DFT results

crystal & case & functional & remark & shortest Mo–Mo bond length [Å] & longest Mo-Mo bond distance [Å] & Mo–O(ads) bond length [Å] & Mo–C(ads) bond length [Å] \\
\hline
adsorbate-free Mo (110) facet & surface Mo atom (bonded to 10 Mo, and to O and C of the adsorbate; level with the adsorbate-free surface's top heavy atom; one of 3 alike) beside intact adsorbed tricarbonyl(2,3-dimethylbutadiene)ruthenium, θ = 0.89 nm⁻² & r2SCAN+rVV10 & at best metastable, as a reacted form is lower & 2.65 & 3.21 & 2.16 & 2.21 \\